Computed values

- TiVCrN₃ in No. 156: GGA-PBE V/N 9.1 Å3/atom